Calculated properties

## model SiOCH: methylated a-SiO₂, 2.8 Si-CH₃ nm⁻², 1.4 OH nm⁻², reaction O-H* + Mo(PhEt)2 → O-Mo(PhEt)(PhEt·H)* (Mo(PhEt)2 = bis(ethylbenzene)molybdenum), cell footprint 1.45 nm², gas pressure set to 10 Pa
transition-state theory on optB88-vdW//r2SCAN+rVV10 results
remark: r2SCAN+rVV10 missed its lab check on sticking probabilities; a lower path may exist; one patch of a glass that a learned potential made; the product can fall back, so it assumes a further step that takes 1 s; the saddle may be that of another motion; the slab may have a lower form
log10 of the net rate per site in s⁻¹ at 150 °C, ignoring competing reactions: -6.2
log10 of the net rate per site in s⁻¹ at 250 °C, ignoring competing reactions: -7.9
log10 of the net rate per site in s⁻¹ at 350 °C, ignoring competing reactions: -9.1
log10 of the net rate per site in s⁻¹ at 450 °C, ignoring competing reactions: -10.0

## OH- and NH-terminated β-Si₃N₄(0001) (6.0 OH/nm², 6.0 NH/nm²), reaction O-[C4H12NSi]* + Ru(EtCp)2 → O-Ru(EtCp)* + [C4H12NSi]EtCp (Ru(EtCp)2 = bis(ethylcyclopentadienyl)ruthenium) at a full inhibitor layer of bis(dimethylamino)dimethylsilane (bound by SiMe2(NMe2)2 + H* → SiC4H12N* + C2H7N; 2.0 per nm²), cell footprint 1.50 nm², gas pressure set to 10 Pa
transition-state theory on optB88-vdW//r2SCAN+rVV10 results
remark: not checked against measurements; from a constrained structure, not a true saddle; the final products' energy is unknown; the slab has a lower form; with estimated vibrations
log10 of the net rate per site in s⁻¹ at 150 °C, ignoring competing reactions: -89.9
log10 of the net rate per site in s⁻¹ at 250 °C, ignoring competing reactions: -73.0
log10 of the net rate per site in s⁻¹ at 350 °C, ignoring competing reactions: -61.4